Calculated properties

Calculations on a Br atom (bonded to Ti) of intact adsorbed TiBr4 on Ru(0001), with a quarter layer of O in hcp hollows (2×2) (coverage 0.99 per nm²) with r2SCAN ΔSCF on r2SCAN+rVV10 geometries (remark: not checked against measurements; partly dissociated, with a bond stretched by over 18%; at best metastable, as a reacted form is lower; a bond of the surface opens) yield a core-level Br 3d5/2 binding-energy shift (relative to Br bonded to Ti in gaseous TiBr4, after adding the adsorbate-free surface's work function) of -2.56 eV, an initial-state part of the Br 3d5/2 shift (relative to Br bonded to Ti in gaseous TiBr4, after adding the adsorbate-free surface's work function) of -0.61 eV and a final-state (screening) part of the Br 3d5/2 shift (relative to Br bonded to Ti in gaseous TiBr4, after adding the adsorbate-free surface's work function) of -1.95 eV.
Calculations on a Br atom (bonded to Ta; Br-Ta 2.48 Å; one of 2 alike) of gaseous tantalum pentabromide (TaBr5) (isolated molecule) with all-electron r2SCAN ΔSCF on r2SCAN+rVV10 geometries (remark: its lab check passed, but lacked some of these elements) yield a core-level Br 3d5/2 binding-energy shift (relative to Br bonded to H in gaseous HBr) of -1.74 eV.
Calculations on a Br atom (no bond to the surface; accepting 3 H bonds from O) of reacted HBr (split into Br (with no bond to the surface) and H (on O)) on Si(111) with a full monolayer of OH in on-top sites (coverage 0.87 per nm²) with PBEsol ΔSCF on r2SCAN+rVV10 geometries (remark: not checked against measurements; an idealized termination; other products may be lower) yield a core-level Br 3d5/2 binding-energy shift (relative to Br bonded to H in gaseous HBr) of -4.40 eV.